DFT results

compound & case & functional & remark & result \\
\hline
Er-substituted m-phase HfO$_{2}$ (P21/c) with an Er cation fraction of 6.25% and a compensating O-vacancy fraction of 1.56% & coherent with the (111) plane of the polar phase at 0% biaxial strain, in its own most stable orientation, one SQS supercell (Hf$_{30}$Er$_{2}$O$_{63}$) & r2SCAN+rVV10 & the monoclinic phase is strongly distorted & mean Bader charge of Er 2.22 e; mean Bader charge of Hf 2.73 e; mean Bader charge of O -1.37 e \\
ZrO$_{2}$:Er (Pca2₁, 6.25% cation-site substitution, 1.56% of O sites vacant for charge balance) & (001)-oriented film at -2% biaxial strain, single Zr$_{30}$Er$_{2}$O$_{63}$ special quasirandom structure & r2SCAN+rVV10 & - & mean Bader charge of Er 2.19 e; mean Bader charge of Zr 2.68 e; mean Bader charge of O -1.35 e \\